First-principles data

When the TiC(100)-supported Re_3 cluster (bare support) (lowest-energy geometry found, no chemical reaction with the support) is calculated with r2SCAN+rVV10 (remark: this method missed its lab check), the cluster binding energy per atom vs. separated adatoms on the surface (positive = bound) is 0.75 eV, the detachment energy of one atom to an isolated adatom is 1.61 eV, the energy per atom above the bulk-metal reference is 2.58 eV and the mean adsorption energy per atom relative to free atoms (positive = exothermic) is 5.38 eV.
When adsorbed Re cluster of size n = 6 on Rh(111) (lowest-energy geometry found, no chemical reaction with the support) is calculated with r2SCAN+rVV10 (remark: this method missed its lab check; the program warned about an electronic state; the slab's magnetism may be an artefact), the cluster binding energy per atom vs. separated adatoms on the surface (positive = bound) is 1.27 eV, the detachment energy of one atom to an isolated adatom is 1.72 eV, the energy per atom above the bulk-metal reference is 1.49 eV, the mean adsorption energy per atom relative to free atoms (positive = exothermic) is 6.47 eV, the fragmentation energy into adsorbed clusters of 4 and 2 atoms is 2.52 eV and the fragmentation energy into adsorbed clusters of 3 and 3 atoms is 2.25 eV.
We ran RPBE on the NiAl(110)-supported Fe_5 cluster (bare support) (lowest-energy geometry found, no chemical reaction with the support) (remark: the same calculation in r2SCAN+rVV10 missed its lab check) and found that its cluster binding energy per atom vs. separated adatoms on the surface (positive = bound) is 0.45 eV, its detachment energy of one atom to an isolated adatom is 0.70 eV, its energy per atom above the bulk-metal reference is 0.93 eV, its mean adsorption energy per atom relative to free atoms (positive = exothermic) is 3.34 eV and its fragmentation energy into adsorbed clusters of 3 and 2 atoms is 1.13 eV.
When Ta_6/TiO₂(110) (rutile, clean surface) (lowest-energy geometry found, no chemical reaction with the support) is calculated with r2SCAN+rVV10 (remark: this method missed its lab check; rests on an intact structure that is metastable against reacting with the surface; depends on the slab's thickness), the cluster binding energy per atom vs. separated adatoms on the surface (positive = bound) is 1.21 eV, the detachment energy of one atom to an isolated adatom is 0.84 eV, the energy per atom above the bulk-metal reference is 1.59 eV, the mean adsorption energy per atom relative to free atoms (positive = exothermic) is 6.72 eV, the fragmentation energy into adsorbed clusters of 4 and 2 atoms is 0.62 eV and the fragmentation energy into adsorbed clusters of 3 and 3 atoms is 2.84 eV.
When a 2-atom Sb nanocluster on W(110) with O occupying threefold hollows in a (2×1) superstructure at 50% of a monolayer (lowest-energy geometry found, no chemical reaction with the support) is calculated with r2SCAN+rVV10 (remark: this method missed its lab check), the cluster binding energy per atom vs. separated adatoms on the surface (positive = bound) is -0.06 eV, the detachment energy of one atom to an isolated adatom is -0.11 eV and the mean adsorption energy per atom relative to free atoms (positive = exothermic) is 3.38 eV.
We ran RPBE on adsorbed Zn cluster of size n = 2 on Ti(0001) (lowest-energy geometry found, no chemical reaction with the support) (remark: the same calculation in r2SCAN+rVV10 missed its lab check; the slab's magnetism may be an artefact) and found that its cluster binding energy per atom vs. separated adatoms on the surface (positive = bound) is 0.02 eV, its detachment energy of one atom to an isolated adatom is 0.05 eV, its energy per atom above the bulk-metal reference is -0.47 eV and its mean adsorption energy per atom relative to free atoms (positive = exothermic) is 1.21 eV.
We ran PBEsol on Au_5/CH₃–Si(111) (one CH₃ on each top-layer Si atom) (lowest-energy geometry found, no chemical reaction with the support) (remark: the same calculation in r2SCAN+rVV10 missed its lab check; may include a change of the surface itself; an atom lies within the surface; includes the cost of raising sunken adatoms to the surface; the intact adatom is only metastable; a larger cell may hold a lower, longer shape; rests on an intact structure that is metastable against reacting with the surface) and found that its cluster binding energy per atom vs. separated adatoms on the surface (positive = bound) is 0.84 eV and its detachment energy of one atom to an isolated adatom is 0.99 eV.
When indium cluster (n = 6) on a monolayer MoSe₂ support (lowest-energy geometry found, no chemical reaction with the support) is calculated with r2SCAN+rVV10 (remark: this method missed its lab check; a larger cell may hold a lower, longer shape), the cluster binding energy per atom vs. separated adatoms on the surface (positive = bound) is 0.63 eV, the mean adsorption energy per atom relative to free atoms (positive = exothermic) is 1.85 eV, the fragmentation energy into adsorbed clusters of 4 and 2 atoms is 1.31 eV and the fragmentation energy into adsorbed clusters of 3 and 3 atoms is 1.88 eV.